Calculated properties

formula & space group & case & functional & result \\
\hline
AlScGaInO6 & Cm, no. 8 & - & PBE & lattice constant a 12.84 Å; b-axis length 3.213 Å; c 6.064 Å; ρ 4.833 g/cm3; average nearest-neighbor distance 1.922 Å; β (conventional cell) 104.5 ° \\
BaSrMg4Bi4 & P-3m1 & +2.4% uniaxial strain along [1-100], other dimensions held & PBE & average nearest-neighbor distance 3.101 Å; distance from barium to the closest atom in its first coordination shell 3.607 Å; longest Ba bond length in the first coordination shell 3.640 Å \\
Bi2AlPbLi & Pmmm, no. 47 & - & LDA & computed energy gap 0.00 eV \\
ZnHgCd2S4 & P3m1, no. 156 & biaxial ε∥ = -1.6%, (0001) plane & HSE06@PBE & computed Eg^dir 1.549 eV \\
Cu12Sn3Sb & Pmm2 & - & PBEsol & ρ 9.239 g/cm3; average nearest-neighbor distance 2.599 Å; lattice constant a 4.256 Å; b-axis length 5.413 Å; c 9.676 Å; mean Cu-site bond distance (CN = 12) 2.697 Å \\
MoO2Br2 & Cc, no. 9 & +1.5% [001]/[010] shear strain & rev-vdW-DF2 & electron band mass 0.98 mₑ \\
AlGaIn2As4 & Pm, no. 6 & biaxial ε∥ = +1.5%, (100) plane & SevenNet-l3i5 (machine-learned potential) & strain-induced change in total energy 3.640 meV atom⁻¹; average in-plane stress (tensile positive) 1.427 GPa \\
Pb2SSe & R-3m, no. 166 & biaxial ε∥ = +1%, (0001) plane & PW91 & strain-induced change in total energy 1.244 meV atom⁻¹; average in-plane stress (tensile positive) 0.725 GPa \\